DFT results

compound	symmetry	system	method	remark	average electron effective mass [m0]	measured
PtZrGe	F-43m	-	LDA	-	1.10	-
natisite-type lithium titanosilicate	-	+0.75% biaxial strain in the (001) plane	r2SCAN	-	2.36	-
GeBi4Te7	P-3m1	-	LDA	-	0.11	electron mass = 0.27 m_e (298 K, conductivity mass, strongly degenerate n-type, plasma-edge reflectivity)
Ba2CdGe2O7	P-421m	-	PBEsol	-	0.37	-
ordered Cd0.25Zn0.75S0.625Se0.375	P3m1	+1.5% biaxial strain in the (11-20) plane	PBE	-	0.12	-
MgCdTe2	R3m	+0.75% biaxial strain in the (0001) plane	GLLB-SC	-	0.14	-
ordered SrZr0.5Ti0.5O3	Amm2	-	TPSS	doubtful	0.62	-
BNT (NaBiTi2O6)	P4mm	+0.5% biaxial strain in the (001) plane	PW91	doubtful	0.88	-
ordered MoSe0.5S1.5	-	nanosheet, +2.4% uniaxial strain along a shortest lattice vector	GFN1-xTB (tight binding)	-	0.54	-
CaLi4B2O6	Pnnm	+3% biaxial strain in the (100) plane	PBEsol+D3(BJ)	-	0.60	-
Cd4CCl4	I4/mmm	-	LAK	-	0.18	-
LiNbO3	C2/m	+1.6% uniaxial strain along [100]	PBEsol	doubtful	2.42	-